DFT results

Compound  Space group  Method  Remark  Result
BeZn3S2TeSe  Amm2  DFT (PBEsol)  -  direction-averaged hole mass m_h (harmonic mean) 0.314 m₀; Hill-averaged shear modulus G_H 34.03 GPa; aggregate Young's modulus Y (VRH) 87.74 GPa; Γ-point frequency of the computational cell's topmost phonon branch 504.4 cm⁻¹; enthalpy of mixing ΔH_mix from the Amm2 end members BeZn3S2Se2 and BeZn3S2Te2 -11.23 meV/atom; ν_H 0.289
BeTlAlSe4  I-4  DFT-LDA  -  direction-averaged hole mass m_h (harmonic mean) 0.244 m₀
In2Ga3P3S3  Pmm2  AM05  -  direction-averaged hole mass m_h (harmonic mean) 0.890 m₀
SrCaS6  P-4  r2SCAN+D3(BJ)  -  direction-averaged hole mass m_h (harmonic mean) 1.301 m₀; Γ-point frequency of the computational cell's topmost phonon branch 468.5 cm⁻¹; enthalpy of mixing ΔH_mix from the P-421m end members SrS3 and CaS3 1.714 meV/atom
NbRuBi  F-43m  rSCAN  -  direction-averaged hole mass m_h (harmonic mean) 0.647 m₀
Bi2Si2O7  C2/m  DFT (r2SCAN)  -  direction-averaged hole mass m_h (harmonic mean) 0.930 m₀
Zn3AsCl3  Pm  DFT (r2SCAN)  -  direction-averaged hole mass m_h (harmonic mean) 0.340 m₀
Na2Mg2PAs  P4mm  DFT (PBEsol)  doubtful  direction-averaged hole mass m_h (harmonic mean) 0.319 m₀
Zr2TeSe6  C2/m  OFR2  doubtful  direction-averaged hole mass m_h (harmonic mean) 1.157 m₀
SrGaAlS4  P4/nbm  BLYP  -  direction-averaged hole mass m_h (harmonic mean) 1.001 m₀
Ga4AlSb5  I-4  DFT (r2SCAN)  -  direction-averaged hole mass m_h (harmonic mean) 0.093 m₀
TiPdPb  F-43m  GLLB-SC  -  direction-averaged hole mass m_h (harmonic mean) 0.856 m₀
W2MoS3Se3  Cm  SCAN+rVV10  -  direction-averaged hole mass m_h (harmonic mean) 0.770 m₀
KVOBr3Cl  P1  DFT (r2SCAN)  doubtful  direction-averaged hole mass m_h (harmonic mean) 2.169 m₀
Mg4SnSe5  Immm  PBEsol+D3(BJ)  -  direction-averaged hole mass m_h (harmonic mean) 0.212 m₀
AgBS2  C2/c  rVV10  -  direction-averaged hole mass m_h (harmonic mean) 0.740 m₀; Hill-averaged shear modulus G_H 16.12 GPa; aggregate Young's modulus Y (VRH) 41.90 GPa; ν_H 0.300; isotropic aggregate V_P 3.835 km/s
Li2LaScTe4  P2/m  r2SCAN+D3(BJ)  -  direction-averaged hole mass m_h (harmonic mean) 0.516 m₀
Cs4Si2AsP3  Cm  r2SCAN+D4  -  direction-averaged hole mass m_h (harmonic mean) 0.809 m₀
Mg5SSe4  Immm  WC  -  direction-averaged hole mass m_h (harmonic mean) 0.574 m₀
KIBr2  R-3m  TASK  doubtful  direction-averaged hole mass m_h (harmonic mean) 2.292 m₀
CdGa2SnAs4  I-42m  DFT (r2SCAN)  doubtful: the gap is so narrow that the bands may be inverted  direction-averaged hole mass m_h (harmonic mean) 0.046 m₀
Ca2ZrTiO6  C2/m  DFT (r2SCAN)  doubtful: two programs disagree under PBEsol  direction-averaged hole mass m_h (harmonic mean) 2.127 m₀
CsKRbBiF6  R3  DFT (r2SCAN)  doubtful  direction-averaged hole mass m_h (harmonic mean) 3.236 m₀
AcSBr  P4/nmm  DFT (r2SCAN)  -  direction-averaged hole mass m_h (harmonic mean) 0.925 m₀